Computed values

At the ωB97M-V/SMD//B3LYP-D4 level, the third intermediate in the aqueous oxidation of the Ge-Si bond of Ge(OH)3-SiH3 (a cluster model of SiGe) by HO2⁻ (3 further explicit waters, etchant at 1 mol/L, multistep oxidation; at this point: with the bond broken and nothing in its place) shows an intrinsic atomic orbital charge on the central Ge of 0.82 e and an intrinsic atomic orbital charge on the leaving Si of 1.05 e.
According to ωB97M-V/SMD//B3LYP-D4, the second transition state in the aqueous cleavage of the Ge-H bond of GeH(GeH3)2-H (a cluster model of germanium) by OH⁻ (no further explicit waters, etchant at 1 mol/L, direct path with no adduct; at this point: H transfer) has an intrinsic atomic orbital charge on the central Ge of 0.58 e and an intrinsic atomic orbital charge on the leaving H of -0.57 e.
At the ωB97M-V/SMD//B3LYP-D4 level, the third transition state in the aqueous cleavage of the Ge-Ge bond of GeH(OH)2-GeH3 (a cluster model of germanium) by HF (3 further explicit waters, etchant at 1 mol/L, associative path; at this point: H transfer) shows an intrinsic atomic orbital charge on the central Ge of 1.57 e and an intrinsic atomic orbital charge on the leaving Ge of -0.15 e.